RhPt3 in Fmmm | MACE-MPA-0 (machine-learned potential) | atomic volume 15.3 Å³/atom
1T-niobium disulphide, substitutional tantalum impurity at the niobium site (TaNb), 1 out of 9 | r²SCAN (remark: doubtful: it includes the strain energy of another functional's geometry) | substitution energy -0.12 eV
Ti2Ta(10-11) surface in P6/mmm, 11.3 Å thick film | MGGAC (remark: doubtful: the cells may differ in a second way, such as a distortion that only some of them made, so their differences needn't come from the stated change) | near-Fermi-level density of states (DOS, window half-width ≈ 0.2 eV) 1.670 states/eV per atom
beta-Sr2SiO4 in P21/c, Rh substituting for Sr (17-fold site), 1 in 8 | PBEsol+DMFT | maximum long-time d-shell magnetic moment in the paramagnetic phase 2.711 Bohr magnetons | max. instantaneous d moment 2.760 Bohr magnetons
La5SiTe4(110) surface in I4/m, 14.2 Å thick film | LDA | WF 3.25 eV
ZrTiS2Se2 in P2/m, 2D sheet, 1L nanosheet | mBEEF | E_vac − E_CBM 5.81 eV
Ca3SiS in Imma | mBJ | electron band mass 0.81 m₀
HfZr2TiSi8 in Amm2, substitutional tungsten impurity at the zirconium site (WZr), 1 out of 8 | r²SCAN | lattice parameter a 7.249 Å | unit-cell edge length b 3.628 Å | cell parameter along the c axis 14.42 Å | average of the 10 shortest interatomic distances from the doping site 2.753 Å | per-atom volume change ΔV/V0 -1.186 %
Ba4SrAu5 in P4/mmm | r²SCAN | near-Fermi-level density of states (DOS, window half-width ≈ 0.4 eV) 0.705 states/eV per atom
Zr3TiMo4Ge4 in Pm | PET-OMat-S (machine-learned potential) | E_f -0.56 eV atom⁻¹
V6MnCo in P4/mmm, neutral manganese on the cobalt site (Mn_Co), supercell of 32 atoms | r²SCAN+rVV10 | near-Fermi-level density of states (DOS, window half-width ≈ 0.4 eV) 0.871 states/eV per atom
Pt7Cu in Fm-3m, Pb substituting for Cu, 1 in 4 | LDA | near-Fermi-level density of states (DOS, window half-width ≈ 0.4 eV) 1.129 states/eV per atom
pyrite PdN2 in Pa-3, (001) surface, 7.3 Å film | mBEEF | calculated band-gap energy 0.00 eV
Y6RuI10 in P-1 | CAM-B3LYP (remark: doubtful) | calculated widest gap in the density of states around EF 3.401 eV
ZnCd3Se4 in Amm2 | vdW-DF-cx | atomic volume 28.8 Å³/atom
Ba3CuIn in C2/m | HSE06 | near-Fermi-level density of states (DOS, window half-width ≈ 0.2 eV) 0.818 states/eV per atom
V2Ga3 in P-1 | LDA | near-Fermi-level density of states (DOS, window half-width ≈ 0.4 eV) 0.541 states/eV per atom
K2MgGeS4 in I-42m | SevenNet-l3i5 (machine-learned potential) | frequency of the lowest Γ-point optical mode (negative values denote imaginary frequencies) 59.86 cm⁻¹
Y2Fe2CSn2 in C2/m | GGA-PBEsol | lattice parameter a 11.06 Å | unit-cell edge length b 4.056 Å | cell parameter along the c axis 7.085 Å
SrIrSi in P4/nmm | GGA-PBEsol | E_f -0.76 eV atom⁻¹
C11b Ti2Pd(101) surface, 5.9 Å thick film | GGA-PBEsol | calculated band-gap energy 0.00 eV
Tl2AlF5 in Cmcm, substitutional mercury impurity at the thallium site (HgTl), 1 out of 8 | r²SCAN+rVV10 | M_tot per cell 1 Bohr magnetons | highest spin moment of any atom 0.403 Bohr magnetons
Ru2IrCo in P-6m2 | r²SCAN | atomic volume 13.1 Å³/atom
CaMn2Bi2(010) surface in P21/m, 4.0 Å thick film | r²SCAN (remark: not the ground state; doubtful: it includes the strain energy of another functional's geometry) | surface energy σ 0.56 J/m^2